First-principles data

At the BLYP+D3(BJ) level, the (010) surface of orthorhombic Ga$_2$AlAs$_3$ (space group Imm2) (18.3 Å film) shows an electron affinity χ of 3.73 eV.
According to LDA, a $\mathrm{Sc_{Al}}$ center (site 2 of 6) in monoclinic ordered Ga$_{0.25}$Al$_{0.75}$N (space group Pm) (1 in 12) (remark: doubtful: it includes the strain energy of another functional's geometry) has a substitutional energy of 0.08 eV.
According to HSE06@PBE, the (100) surface of ZnO (space group P42/mnm) (8.3 Å film) (remark: doubtful: differences from other cells or methods may come from unequal k-meshes, smearings or other settings) has a computed energy gap of 2.89 eV. Experiment gives bulk ZnO (phase not stated) a band gap of 3.37 eV (bulk literature value).
According to GGA-PBEsol, monoclinic Sb$_2$Y$_3$Al$_3$N$_8$ (space group Pm) (remark: doubtful: it includes the strain energy of another functional's geometry) has an enthalpy of formation of -1.10 eV atom⁻¹.
According to GGA-PBEsol, Ga substituting for Hg (site 4 of 4) in Cd2Hg4S3Te3 (space group P3m1) (8.33% Ga) has a unit-cell parameter a of 4.379 Å, a unit-cell parameter c of 21.30 Å, a mean distance between the dopant and its 4 nearest neighbours of 2.365 Å and a change in average atomic volume of -0.471 %.
According to MS2, vaesite (NiS$_2$) has an electronic DOS in a window of about ±0.4 eV centered on the Fermi energy of 0.750 states/eV per atom.
According to GGA-PBEsol, the (100) surface of tetragonal Sc$_2$Ni$_2$Sn (space group P4/mbm) (7.0 Å film) has a surface energy γ of 1.64 J m-2.
According to GGA-PBE, the (010) surface of orthorhombic Pd$_4$Ni$_2$Si$_3$ (space group Amm2) (5.3 Å film) (remark: doubtful: it includes the strain energy of another functional's geometry) has a surface energy γ of 1.86 J m-2.